Calculated properties

Calculations on Ba3Ga3Ge2TaO14 (P321) (window: 85 118) with r2SCAN yield a frequency of the strongest IR mode between 85 and 118 cm⁻¹ of 104 1/cm, an IR intensity of the strongest mode between 85 and 118 cm⁻¹ of 138 km/mol per formula unit, a volume-normalised total infrared band strength in the range 85–118 cm⁻¹ of 0.44 km/mol per Å³, a strongest IR line intensity at 85–118 cm⁻¹ normalized to the sum over the entire spectrum of 1 % and a highest zone-centre vibrational wavenumber excluding the longitudinal-optical (LO) shift of 827 1/cm.